Computed values

Q: What does r²SCAN with half a core hole give for an O atom (neighbours Zn at 1.86 Å (which has 4 O), Zn at 1.91 Å (4 O), In at 2.11 Å (5 O)) in low-density a-InGaZnO4 (ρ = 5.24 g/cm³) (defect-free quenched configuration #3, spectral broadening 1 eV, measured ZnO peak used as the energy calibration standard) (remark: not checked against measurements; a learned potential made the glass)?
A: The peak cross-section of the O K-edge absorption (1st of 2 peaks) is 0.88 Mb and the peak cross-section of the O K-edge absorption (2nd of 2 peaks) is 1.12 Mb.